According to DFT-r2SCAN, the recoil ejection of HfCl4 from the surface of reconstruction of clean monoclinic HfO<sub>2</sub>(001) in which 2 Cl were then put in place of O at 5.7 per nm² (outward kick normal to the surface on all of HfCl<sub>4</sub> including shared ligands, 2 Hf-O and 3 Cl-Hf bonds to the surface, Hf 2.26 Å below the highest atom, A = 1.06 nm², T = 0 K) has a mean hafnium-oxygen bond length to the surface before the kick of 2.04 Å, a mean chlorine-hafnium bond length to the surface before the kick of 2.62 Å, a mean Hf-Cl bond length within the group before the kick of 2.47 Å, a summed Bader atomic charges of the moiety before the momentum kick of -0.12 e, a Bader charge on the kicked Hf atom before the kick of 2.47 e and a mean Bader charge on the bonded Hf neighbors before the kick of 2.56 e.